First-principles data

DFT (r2SCAN) predicts that an O atom (bonded to 1 In and 3 Zn; 3.00 Å from the defect) at an O vacancy holding two H (charge 0; as two H on metals; the missing O was bonded to 1 In, 1 Ga and 2 Zn; nearest metals Ga at 1.8 Å, Zn at 2.0 Å, In at 2.2 Å, Zn at 2.3 Å and In at 3.6 Å) in amorphous InGaZnO<sub>4</sub> quenched at 270 K/ps (remark: such values missed their lab check; a learned potential made the glass) has a ¹⁷O quadrupole coupling C_Q (eQV_zz/h) of 2.76 MHz and an electric field gradient asymmetry parameter of 0.47.